Formula; Space group; System; observed; Functional; Remark; Result
Ni2B; Fm-3m; -; Ni2B (tetragonal, I4/mcm): formation enthalpy -63.8 kJ/mol (298 K); HSE06; doubtful: it includes the strain energy of another functional's geometry; enthalpy of formation -0.16 eV per atom
Cu₆ZnCdSn₄O₁₂; I4mm, No. 107; -; -; vdW-DF2; -; electronic density of states near the Fermi level (within about 0.4 eV) 0.397 states/eV per atom
Ca₃HfPd₄; P4/mmm, No. 123; -; -; r2SCAN; doubtful; electronic density of states near the Fermi level (within about 0.4 eV) 0.483 states/eV per atom
MgGa₄O₇; C2/c, No. 15; Zn-on-Mg substitution (Zn_Mg), 1 in 4; -; HSE06; -; "theoretical largest E_g near the Fermi energy 4.438 eV; theoretical energy of the lowest unoccupied state relative to the highest occupied state 4.438 eV"
Pd₄GeSe₈; I4̄m2, No. 119; -; -; r²SCAN-L; -; electronic density of states near the Fermi level (within about 0.4 eV) 0.550 states/eV per atom
beta-Ge₃N₄; -; Ti-on-Ge substitution (Ti_Ge), 1 in 12; -; r2SCAN; -; "length of lattice vector a 8.053 angstrom; c-axis lattice parameter 3.097 angstrom; ⟨d⟩ from the doped site to its 4 NNs 1.893 angstrom; relative change in volume per atom 1.179 %"
Y₂Hf₂Ir₃(101̄1); R3̄m, No. 166; 3.9 Å film; -; HSE06; -; work function 2.70 eV
Pb3SnSeTe3; R3m; -; -; HSE06; doubtful: the cell may not be fully relaxed; "theoretical largest E_g near the Fermi energy 0.836 eV; theoretical energy of the lowest unoccupied state relative to the highest occupied state 0.836 eV"